L21 SnCo2Sc was studied in r²SCAN, where its mean Bader basin volume (Sc) equals 10.1 Å³, its mean Bader basin volume (Co) equals 15.2 Å³ and its mean Bader basin volume (Sn) equals 19.5 Å³.

AlB2-type holmium diboride was studied in r²SCAN, where its mean Bader basin volume (Ho) equals 13.9 Å³ and its mean Bader basin volume (B) equals 10.9 Å³.

AlLaBa2S5 (space group Cmc21) was studied in r²SCAN+rVV10, where its mean Bader basin volume (Ba) equals 26.2 Å³, its mean Bader basin volume (La) equals 21.1 Å³, its mean Bader basin volume (Al) equals 5.7 Å³ and its mean Bader basin volume (S) equals 33.2 Å³.

Within r²SCAN, ZnCo4Y (space group F-43m) is found to have a mean Bader basin volume (Y) of 13.4 Å³, a mean Bader basin volume (Co) of 13.8 Å³ and a mean Bader basin volume (Zn) of 14.5 Å³.

Within r²SCAN, Pd13Al2 (space group P-1) is found to have a mean Bader basin volume (Pd) of 16.0 Å³ and a mean Bader basin volume (Al) of 6.5 Å³.

Within r²SCAN, BiRhSb (space group P21/c) is found to have a mean Bader basin volume (Rh) of 19.4 Å³, a mean Bader basin volume (Bi) of 26.5 Å³ and a mean Bader basin volume (Sb) of 24.6 Å³.

Lu3SCl7 (space group P3m1) was studied in r²SCAN+rVV10, where its mean Bader basin volume (Lu) equals 13.4 Å³, its mean Bader basin volume (S) equals 32.3 Å³ and its mean Bader basin volume (Cl) equals 32.0 Å³.

Within r²SCAN, K3Cd2RhO6 (space group C2/m) is found to have a mean Bader basin volume (K) of 17.2 Å³, a mean Bader basin volume (Cd) of 15.0 Å³, a mean Bader basin volume (Rh) of 10.7 Å³ and a mean Bader basin volume (O) of 13.1 Å³.

Ca8Bi5At (space group I-4) was studied in r²SCAN+rVV10, where its mean Bader basin volume (Ca) equals 16.0 Å³, its mean Bader basin volume (Bi) equals 54.3 Å³ and its mean Bader basin volume (At) equals 50.8 Å³.

Ba5P3 (space group C2/m) was studied in r²SCAN+rVV10, where its mean Bader basin volume (Ba) equals 31.8 Å³ and its mean Bader basin volume (P) equals 40.6 Å³.

Within r²SCAN, Fe2Mo4Si5 (space group Ibam) is found to have a mean Bader basin volume (Mo) of 14.5 Å³, a mean Bader basin volume (Fe) of 10.8 Å³ and a mean Bader basin volume (Si) of 13.1 Å³.

TiVMoAl (space group F-43m) was studied in r²SCAN, where its mean Bader basin volume (Ti) equals 10.7 Å³, its mean Bader basin volume (V) equals 12.8 Å³, its mean Bader basin volume (Mo) equals 21.8 Å³ and its mean Bader basin volume (Al) equals 15.2 Å³.

Within r²SCAN, Sn3AuY5 (space group P63/mcm) is found to have a mean Bader basin volume (Y) of 17.8 Å³, a mean Bader basin volume (Au) of 29.0 Å³ and a mean Bader basin volume (Sn) of 41.7 Å³.

Sr2InNpS6 (space group P21/c) was studied in r²SCAN+rVV10, where its mean Bader basin volume (Sr) equals 18.8 Å³, its mean Bader basin volume (In) equals 14.9 Å³, its mean Bader basin volume (Np) equals 17.8 Å³ and its mean Bader basin volume (S) equals 29.0 Å³.

Within r²SCAN, NbYSi (space group P4/nmm) is found to have a mean Bader basin volume (Y) of 17.4 Å³, a mean Bader basin volume (Nb) of 17.5 Å³ and a mean Bader basin volume (Si) of 27.7 Å³.

Within r²SCAN, PbZnFr2 (space group Cmcm) is found to have a mean Bader basin volume (Fr) of 50.2 Å³, a mean Bader basin volume (Zn) of 33.1 Å³ and a mean Bader basin volume (Pb) of 56.0 Å³.

Within r²SCAN+rVV10, HfTlLiCl6 (space group P-31c) is found to have a mean Bader basin volume (Li) of 3.6 Å³, a mean Bader basin volume (Tl) of 32.6 Å³, a mean Bader basin volume (Hf) of 11.5 Å³ and a mean Bader basin volume (Cl) of 32.5 Å³.

CrY2Tl3Se6 (space group C2/m) was studied in r²SCAN+rVV10, where its mean Bader basin volume (Tl) equals 29.6 Å³, its mean Bader basin volume (Y) equals 15.1 Å³, its mean Bader basin volume (Cr) equals 11.4 Å³ and its mean Bader basin volume (Se) equals 31.7 Å³.

Within r²SCAN, InCoLa5 (space group P4/mmm) is found to have a mean Bader basin volume (La) of 28.7 Å³, a mean Bader basin volume (Co) of 27.1 Å³ and a mean Bader basin volume (In) of 42.2 Å³.

SnRhSr4 (space group C2/c) was studied in r²SCAN, where its mean Bader basin volume (Sr) equals 26.7 Å³, its mean Bader basin volume (Rh) equals 42.2 Å³ and its mean Bader basin volume (Sn) equals 67.9 Å³.

Within r²SCAN+rVV10, C15H9BrN2O3S (space group P-1) is found to have a mean Bader basin volume (C) of 9.9 Å³, a mean Bader basin volume (H) of 6.0 Å³, a mean Bader basin volume (O) of 17.6 Å³, a mean Bader basin volume (N) of 11.3 Å³, a mean Bader basin volume (S) of 22.3 Å³ and a mean Bader basin volume (Br) of 35.7 Å³.

Within r²SCAN+rVV10, C18H22CoN4O16 (space group P-1) is found to have a mean Bader basin volume (N) of 7.3 Å³, a mean Bader basin volume (H) of 5.3 Å³, a mean Bader basin volume (Co) of 9.0 Å³, a mean Bader basin volume (C) of 9.2 Å³ and a mean Bader basin volume (O) of 15.7 Å³.

Li2NaCl3 (space group I4/mmm) was studied in r²SCAN, where its mean Bader basin volume (Na) equals 8.2 Å³, its mean Bader basin volume (Li) equals 3.9 Å³ and its mean Bader basin volume (Cl) equals 32.1 Å³.

PdMg3Sc4 (space group P4/mmm) was studied in r²SCAN, where its mean Bader basin volume (Sc) equals 16.3 Å³, its mean Bader basin volume (Mg) equals 25.5 Å³ and its mean Bader basin volume (Pd) equals 32.5 Å³.